First-principles data

corundum (Al2O3), oxygen vacancy adjacent to a calcium-for-aluminum substitution, charge 0, spin 1/2, about C1 symmetry, nucleus: O with 4 Al at 1.87 to 2.04 Å, 1.95 Å from the atom with the most spin / DFT-HSE06 / ¹⁷O principal hyperfine coupling constant (smallest in magnitude) -16.5 MHz / ¹⁷O A-tensor eigenvalue of intermediate magnitude -16.6 MHz / oxygen-17 hyperfine interaction tensor eigenvalue farthest from zero -29.7 MHz / core-polarization contribution to the ¹⁷O isotropic hyperfine coupling constant 3.13 MHz
monoclinic HfO2 [P21/c], Y on Hf's site next to Zr on Hf's site, charge +1, spin 1, about C1 symmetry, nucleus: O with 3 Hf at 2.08 to 2.36 Å and 1 O at 2.27 Å, 2.67 Å from the atom with the most spin / DFT-HSE06 / ¹⁷O principal hyperfine coupling constant (smallest in magnitude) -6.93 MHz / ¹⁷O A-tensor eigenvalue of intermediate magnitude 8.67 MHz / oxygen-17 hyperfine interaction tensor eigenvalue farthest from zero -101 MHz / core-polarization contribution to the ¹⁷O isotropic hyperfine coupling constant 35.5 MHz
anatase TiO2 [I41/amd], vanadium (V, which isn't a vacancy) on Ti's site, charge 0, spin 1/2, about Cs symmetry, nucleus: O with 1 V at 1.77 Å and 2 Ti at 2.05 to 2.07 Å, 1.77 Å from the atom with the most spin / DFT-HSE06 / ¹⁷O principal hyperfine coupling constant (smallest in magnitude) 4.72 MHz / ¹⁷O A-tensor eigenvalue of intermediate magnitude 7.81 MHz / oxygen-17 hyperfine interaction tensor eigenvalue farthest from zero 11.6 MHz / core-polarization contribution to the ¹⁷O isotropic hyperfine coupling constant -6.62 MHz
monoclinic ZrO2 [P21/c], C on O's site next to Sc on Zr's site, charge +1, spin 1, on the O site with 3 Zr at a mean 2.09 Å, about C1 symmetry, nucleus: O with 1 C at 1.31 Å, 1 Sc at 2.18 Å and 2 Zr at 2.22 to 2.86 Å, 1.31 Å from the atom with the most spin / DFT-HSE06 / ¹⁷O principal hyperfine coupling constant (smallest in magnitude) 10.3 MHz / ¹⁷O A-tensor eigenvalue of intermediate magnitude -16.2 MHz / oxygen-17 hyperfine interaction tensor eigenvalue farthest from zero -32.5 MHz / core-polarization contribution to the ¹⁷O isotropic hyperfine coupling constant 18.3 MHz
ZrSiO4 [#141], oxygen vacancy adjacent to a lanthanum-for-zirconium substitution, charge -2, spin 1/2, about Cs symmetry, nucleus: O with 1 Si at 1.69 Å and 2 Zr at 2.11 to 2.32 Å, 2.32 Å from the atom with the most spin / DFT-HSE06 / ¹⁷O principal hyperfine coupling constant (smallest in magnitude) 8.31 MHz / ¹⁷O A-tensor eigenvalue of intermediate magnitude 9.98 MHz / oxygen-17 hyperfine interaction tensor eigenvalue farthest from zero 12.3 MHz / core-polarization contribution to the ¹⁷O isotropic hyperfine coupling constant -0.71 MHz
α-quartz SiO2 [P3221], Mg on Si's site next to S on O's site, charge -1, spin 1/2, about C1 symmetry, nucleus: O with 2 Si at 1.61 Å, 3.08 Å from the atom with the most spin / DFT-HSE06 / ¹⁷O principal hyperfine coupling constant (smallest in magnitude) -0.69 MHz / ¹⁷O A-tensor eigenvalue of intermediate magnitude -0.82 MHz / oxygen-17 hyperfine interaction tensor eigenvalue farthest from zero -5.81 MHz / core-polarization contribution to the ¹⁷O isotropic hyperfine coupling constant 1.17 MHz
wurtzite ZnO [#186], iridium-for-zinc substitution, charge +1, spin 1, about Cs symmetry, nucleus: O with 3 Zn at 1.96 to 1.99 Å and 1 Ir at 2.14 Å, 2.14 Å from the atom with the most spin / DFT-HSE06 / ¹⁷O principal hyperfine coupling constant (smallest in magnitude) -35.7 MHz / ¹⁷O A-tensor eigenvalue of intermediate magnitude -48.0 MHz / oxygen-17 hyperfine interaction tensor eigenvalue farthest from zero -68.9 MHz / core-polarization contribution to the ¹⁷O isotropic hyperfine coupling constant 12.1 MHz
tetragonal SrTiO3 [#140], molybdenum-for-titanium substitution, charge 0, spin 1, about C4h symmetry, nucleus: O with 1 Mo at 1.96 Å, 1 Ti at 1.97 Å and 2 Sr at 2.70 to 2.71 Å, 1.96 Å from the atom with the most spin, mean of 4 alike / DFT-HSE06 (remark: some of the distortion may be the host's own) / ¹⁷O principal hyperfine coupling constant (smallest in magnitude) 3.62 MHz / ¹⁷O A-tensor eigenvalue of intermediate magnitude -4.44 MHz / oxygen-17 hyperfine interaction tensor eigenvalue farthest from zero 6.10 MHz / core-polarization contribution to the ¹⁷O isotropic hyperfine coupling constant 0.86 MHz
hexagonal La2O3, hafnium-for-lanthanum substitution adjacent to a fluorine-for-oxygen substitution, charge -1, spin 1/2, on the O site with 6 La at a mean 2.73 Å, about C1 symmetry, nucleus: O with 4 La at 2.32 to 2.39 Å, 2.37 Å from the atom with the most spin / DFT-HSE06 (remark: the cell is far too small for this state) / ¹⁷O principal hyperfine coupling constant (smallest in magnitude) 1.36 MHz / ¹⁷O A-tensor eigenvalue of intermediate magnitude 1.53 MHz / oxygen-17 hyperfine interaction tensor eigenvalue farthest from zero -10.3 MHz / core-polarization contribution to the ¹⁷O isotropic hyperfine coupling constant 2.80 MHz
cubic Y2O3 [#206], scandium-for-yttrium substitution, charge +1, spin 1/2, on the Y site with 6 O at a mean 2.28 Å, about C1 symmetry, nucleus: O with 1 Sc at 2.29 Å and 3 Y at 2.34 to 2.64 Å, with the most spin / DFT-HSE06 / ¹⁷O principal hyperfine coupling constant (smallest in magnitude) 75.5 MHz / ¹⁷O A-tensor eigenvalue of intermediate magnitude 76.9 MHz / oxygen-17 hyperfine interaction tensor eigenvalue farthest from zero -270 MHz / core-polarization contribution to the ¹⁷O isotropic hyperfine coupling constant 98.5 MHz